HSE06 with spin-orbit coupling where it matters, at 300 K predicts that In₃PS₃ (Pmn2₁) has a hole density-of-states effective mass (HSE06) of 2.51 m_e.
HSE predicts that In₂Cr₃O₁₂ (R-3) has a calculated band gap of 3.86 eV.
GGA-PBEsol predicts that BaThZr₅Pb (Cmcm) has a mean atomic volume of 27.4 Å3/atom.
r²SCAN gives the (110) surface plane of LiTl₁₁Pa₄F₃₂ (Amm2) a specific surface energy of 0.22 J m-2.
r2SCAN+U predicts that BaSrMn₂O₅ (Pbam) has a highest magnetic moment on any atom of 3.22 μ_B, a spontaneous magnetization of 0.00 T and an E(lowest non-FM order) − E(FM) of -19 meV per magnetic atom.
r²SCAN predicts that LaIr₂Ge₂ (I4/mmm) has a bulk modulus B0 of 143 GPa.
r²SCAN gives Sc₂Mn₃Ge (Ama2) a highest magnetic moment on any atom of 3.48 μ_B, a spontaneous magnetization of 0.00 T, a spin polarization ratio at the Fermi energy (absolute value) of 0.00 % and an E(lowest non-FM order) − E(FM) of -68 meV per magnetic atom.
r²SCAN predicts that Li₁₇MnHfTa₁₇O₃₆ (Cm) (remark: the magnetic order is undecided) has a highest magnetic moment on any atom of 4.09 μ_B, a spontaneous magnetization of 0.08 T and an E(lowest non-FM order) − E(FM) of 0.0 meV per magnetic atom.
r²SCAN gives Ti₄CuAu₃ (P4/nmm) a bulk modulus B0 of 154 GPa.
r²SCAN gives Ta₂₈Sb₅Se₄ (P-42m) a calculated band gap of 0.00 eV.
r²SCAN predicts that FeNi15Zn4 (P-1) (remark: the magnetic order is undecided) has a highest magnetic moment on any atom of 2.99 μ_B, a spontaneous magnetization of 0.65 T, a spin polarization ratio at the Fermi energy (absolute value) of 68 % and an E(lowest non-FM order) − E(FM) of 2 meV per magnetic atom.
r²SCAN predicts that Mg3Pt6HgGa2 (P4/mmm) has a bulk modulus B0 of 165 GPa.
r2SCAN+rVV10 gives the (001) surface plane of KNbTe₂ (P2₁/m) a work function φ of 1.71 eV.
r²SCAN gives SrPdO₃ (Pnma) a mean atomic volume of 12.5 Å3/atom.
r²SCAN predicts that SmAu₂Si₂ (I4/mmm) has a rigidity modulus of 54 GPa and a Young's modulus of 142 GPa.
r²SCAN predicts that Cu₂CdSiS₄ (I-42m) has a mass density of 4.31 g/cm³, a decomposition energy (negative if stable) of -16 meV atom⁻¹ and a cohesive energy (E_coh) of 3.81 eV atom⁻¹. As measured, Cu2CdSiS4 (low-temperature, orthorhombic, Pmn21) has a density of 4.2621 g/cm³ (X-ray density).
r²SCAN gives Ni₃Cd₂Sn (P6/mmm) a mean atomic volume of 16.8 Å3/atom.
r²SCAN predicts that the (10-10) surface plane of Al₃TaN₄ (P6₃/mmc) has a specific surface energy of 2.20 J m-2.
r²SCAN gives BaCuSi (P6₃/mmc) a bulk modulus B0 of 54 GPa.
r²SCAN predicts that the (121) surface plane of GaAl₃O₆ (P2₁) has a specific surface energy of 1.72 J m-2.
r²SCAN gives the (110) surface plane of Ta₂FeOsAl₂ (Cmcm) a work function φ of 4.05 eV.
r²SCAN predicts that CsSm₂AgSe₄ (Cmcm) (remark: 4f moments left out) has a net spin moment of 0.00 Bohr magnetons per atom.
r²SCAN predicts that Zr₃NbMoMnGe₃ (P2₁2₁2₁) has a mass density of 7.62 g/cm³, a decomposition energy (negative if stable) of 49 meV atom⁻¹, a cohesive energy (E_coh) of 5.55 eV atom⁻¹ and a N(EF) of 0.46 per eV per atom.
r²SCAN gives the (01-12) surface plane of Ta₂Zn₂N (P-3m1) a specific surface energy of 1.58 J m-2.